DFT results

hydroxyl-terminated α-Al₂O₃(0001) at a bridging OH coverage of 15.3 nm⁻², Al atom (in C2H6AlO; bonded to O and C, and to 2 O of the surface) of the adsorbed product of the step O-AlMe2* + H2O2 → O-AlMe(OMe)* + H2O (earlier: AlMe3 monomer binds at O-H and loses Me as CH4), adsorption density 0.73 nm⁻²; r²SCAN ΔSCF on r²SCAN+rVV10 geometries (remark: not checked against measurements; the product may have lower forms); binding-energy shift ΔEB of the Al 2p3/2 level relative to Al with 3 C neighbors in gaseous Me3Al: -1.84 eV; initial-state part of the Al 2p3/2 shift relative to Al bonded to 3 C in gaseous AlMe3: -0.93 eV; ΔEFS, final-state Al 2p3/2 shift relative to Al with 3 C neighbours in free trimethylaluminium: -0.91 eV
AlN(0001) with 3/4 ML of F (1 ML = one per top-layer Al atom), surface Al atom (bonded to F and 3 N; 1.7 Å below the adsorbate-free surface's top heavy atom) beside reacted SiMe3Cl (split into C3H9Si (on F) and Cl (on Al)), adsorption density 1.00 nm⁻²; r²SCAN ΔSCF on r²SCAN+rVV10 geometries (remark: its lab check passed, but had no case like this; the slab has an unscreened polarization field; the slab's own field lowers the top's lines by roughly 0.55 eV against the substrate's; other products may be lower); Al 2p3/2 binding energy shift relative to the substrate peak: -0.39 eV; ΔBE_initial(Al 2p3/2) vs. substrate peak: -0.81 eV